ScZr$_{2}$TaC$_{4}$ (#10) by DFT (r2SCAN) -> permittivity at 633 nm (ε1) 3.9, permittivity at 633 nm (ε2) 15
CdIn$_{4}$Sb$_{4}$S (#160) by r2SCAN+rVV10 -> permittivity at 633 nm (ε1) 17, permittivity at 633 nm (ε2) 9.8
Pt2Ag6Au (C2/m) by DFT (r2SCAN) -> permittivity at 633 nm (ε1) -8.9, permittivity at 633 nm (ε2) 13
ScMgNiPt (#216) by DFT (r2SCAN) -> permittivity at 633 nm (ε1) -5.8, permittivity at 633 nm (ε2) 8.7
Sr$_{2}$ScPd$_{4}$Sb$_{3}$ (#115) by DFT (r2SCAN) -> permittivity at 633 nm (ε1) 0.18, permittivity at 633 nm (ε2) 10
Ca2Pt4CuSn3 (P-4m2) by DFT (r2SCAN) -> permittivity at 633 nm (ε1) -8.5, permittivity at 633 nm (ε2) 13
La3RhGa (C2/m) by DFT (r2SCAN) -> permittivity at 633 nm (ε1) -2.4, permittivity at 633 nm (ε2) 21
Ti5Sb (P-62m) by DFT (r2SCAN) -> permittivity at 633 nm (ε1) 1.4, permittivity at 633 nm (ε2) 27
Sc$_{4}$Zn$_{2}$InGa (#166) by DFT (r2SCAN) -> permittivity at 633 nm (ε1) 0.14, permittivity at 633 nm (ε2) 23
Mg$_{5}$PdIn$_{2}$Ga$_{2}$ (#127) by DFT (r2SCAN) -> permittivity at 633 nm (ε1) -28, permittivity at 633 nm (ε2) 19
La$_{2}$Ir$_{4}$InGe$_{3}$ (#115) by DFT (r2SCAN) -> permittivity at 633 nm (ε1) 3.7, permittivity at 633 nm (ε2) 17
Ca3CrN3 (P63/m) by DFT (r2SCAN) -> permittivity at 633 nm (ε1) 8.6, permittivity at 633 nm (ε2) 4.2
Sc$_{2}$Ir$_{3}$Si (#166) by DFT (r2SCAN) -> permittivity at 633 nm (ε1) -0.81, permittivity at 633 nm (ε2) 25
Ca2Mg3Cu (P63/mmc) by DFT (r2SCAN) -> permittivity at 633 nm (ε1) -16, permittivity at 633 nm (ε2) 7.7
Li$_{3}$Al$_{2}$ (#166) by DFT (r2SCAN) -> permittivity at 633 nm (ε1) 18, permittivity at 633 nm (ε2) 22
Ca6MgGa5 (Cmmm) by DFT (r2SCAN) -> permittivity at 633 nm (ε1) -6.9, permittivity at 633 nm (ε2) 13